Task: estimate the r²SCAN result for KLiMoO4·H2O [Pbca, #61].
Answer: nearest-neighbour bond length d(O–H) 0.98 angstrom, nearest-neighbour bond length d(Mo–O) 1.74 angstrom, nearest-neighbour bond length d(Li–O) 1.90 angstrom and nearest-neighbour bond length d(K–O) 2.78 angstrom

Task: estimate the r2SCAN+rVV10 result for PuNp2Tl3Se6 [C2/m, #12].
Answer: nearest-neighbour bond length d(Np–Se) 2.93 angstrom, nearest-neighbour bond length d(Pu–Se) 2.93 angstrom and nearest-neighbour bond length d(Tl–Se) 3.30 angstrom

Task: estimate the r²SCAN result for Ga4Rh2Ca3 [C2/m, #12].
Answer: nearest-neighbour bond length d(Rh–Ga) 2.50 angstrom and nearest-neighbour bond length d(Ca–Ga) 3.10 angstrom

Task: estimate the r2SCAN+rVV10 result for C3H16N6O2S3 [C2/c].
Answer: nearest-neighbour bond length d(H–O) 0.98 angstrom, nearest-neighbour bond length d(H–N) 1.01 angstrom, nearest-neighbour bond length d(C–N) 1.33 angstrom and nearest-neighbour bond length d(C–S) 1.72 angstrom

Q: What does r2SCAN+rVV10 give for TiCeRbSe4 [P21/m, #11]?
A: The nearest-neighbour bond length d(Ti–Se) is 2.35 angstrom, the nearest-neighbour bond length d(Ce–Se) is 3.02 angstrom and the nearest-neighbour bond length d(Rb–Se) is 3.38 angstrom.

Q: What does r2SCAN+rVV10 give for NiLa2Te [R-3m, #166]?
A: The nearest-neighbour bond length d(La–Ni) is 2.92 angstrom and the nearest-neighbour bond length d(La–Te) is 3.29 angstrom.

Task: estimate the r²SCAN result for K8In11 [R-3c].
Answer: minimum In–In interatomic distance 2.96 angstrom and nearest-neighbour bond length d(K–In) 3.61 angstrom

Task: estimate the r²SCAN result for TiNi2Pd6 [C2/m].
Answer: nearest-neighbour bond length d(Ti–Pd) 2.56 angstrom and nearest-neighbour bond length d(Ni–Pd) 2.63 angstrom

Task: estimate the r²SCAN result for Bi3Fe2 [R-3c, #167].
Answer: minimum Fe–Fe interatomic distance 2.48 angstrom and nearest-neighbour bond length d(Fe–Bi) 2.75 angstrom

Q: What does r²SCAN give for Au3Pd7Mn2 [Fmmm, #69]?
A: The nearest-neighbour bond length d(Mn–Pd) is 2.78 angstrom, the nearest-neighbour bond length d(Pd–Au) is 2.78 angstrom and the minimum Pd–Pd interatomic distance is 2.80 angstrom.

Task: estimate the r2SCAN+rVV10 result for CaNaBr2Cl [Cmcm, #63].
Answer: nearest-neighbour bond length d(Ca–Cl) 2.74 angstrom, nearest-neighbour bond length d(Na–Cl) 2.81 angstrom and nearest-neighbour bond length d(Ca–Br) 2.87 angstrom

Task: estimate the r2SCAN+rVV10 result for EuCuCmTe3 [Cmcm, #63].
Answer: nearest-neighbour bond length d(Cu–Te) 2.63 angstrom, d_NN(Cm–Te) 3.08 angstrom and nearest-neighbour bond length d(Eu–Te) 3.28 angstrom